Calculated properties

At the PBEsol ΔSCF on r2SCAN+rVV10 geometries level, a C atom (in C2H5; bonded to 3 H and C) of reacted GaEt3 (split into C4H10Ga (on O) and C2H5 (on Si)) on dehydrated a-SiO2 surface carrying free OH groups (1.4 per nm²) alongside strained, exposed Si atoms (at a coverage of 0.69/nm²) (remark: not checked against measurements; one small patch, and a learned potential made the glass; the surface is metastable, as it has a lower form; other products may be lower) shows a ΔBE(C 1s) vs. C bonded to 3 H and C in GaEt3(g) of 0.52 eV.
At the PBEsol ΔSCF on r2SCAN+rVV10 geometries level, a C atom (bonded to 3 H and Ga; one of 2 alike) of intact adsorbed GaMe3 on amorphous Al2O3 with a surface fluorine density of 7.2 nm⁻² (at a coverage of 0.90/nm²) (remark: not checked against measurements; one small patch, and a learned potential made the glass; the surface is metastable, as it has a lower form; at best metastable, as a reacted form is lower; a bond of the surface opens) shows a ΔBE(C 1s) vs. C bonded to 3 H and Ga in GaMe3(g) of 0.31 eV.